tetragonal BaMgBiH (barium magnesium bismuth hydride) in #129, (100)-oriented surface, 7.1 Å thick
functional: EV93
calculated min. direct gap: 0.914 eV

rhombohedral RbLi2InCl6 (rubidium lithium indium chloride) in #148, (11-20)-oriented surface, 9.6 Å thick
functional: HSEsol+SOC
calculated min. direct gap: 4.679 eV

rock-salt lithium iodide, (110)-oriented surface, 4.2 Å thick
functional: MS-PBEl
calculated min. direct gap: 4.770 eV
experimental value: bulk LiI (Fm-3m): band gap = 5.9 eV

orthorhombic ordered In0.6Al0.4P0.6As0.4 in #44, (100)-oriented surface, 4.1 Å thick
functional: DFT-HSE06
calculated min. direct gap: 2.338 eV